DFT results

* wurtzite AlN with 4.17% B on the cation sublattice, biaxially strained (-3%) (0001) film, single Al₄₆B₂N₄₈ SQS, coherent polarization reversal through the layered hexagonal phase: DFT-LDA spontaneous polarization Ps (half the switched charge along c) 153.8 μC/cm2
* wurtzite AlN with 8.33% B on the cation sublattice, biaxially strained (-3%) (0001) film, single Al₄₄B₄N₄₈ SQS, coherent polarization reversal through the layered hexagonal phase: DFT (PBEsol) spontaneous polarization Ps (half the switched charge along c) 152.8 μC/cm2
* wurtzite polymorph of AlN, (0001) layer under equibiaxial strain of 0%, domain-wall-free polarity inversion through the h-BN-like layered structure: DFT (r2SCAN) spontaneous polarization Ps (half the switched charge along c) 134.7 μC/cm2
* wurtzite AlN with 4.17% Sc on the cation sublattice, unstressed, one Al₄₆Sc₂N₄₈ SQS, uniform polarity inversion across the flat-layer hexagonal state: r2SCAN+rVV10 spontaneous polarization Ps (half the switched charge along c) 132.4 μC/cm2, mean distance moved by the anions relative to the cations 1.170 angstrom, average dynamical charge per anion along the switching path -2.97 e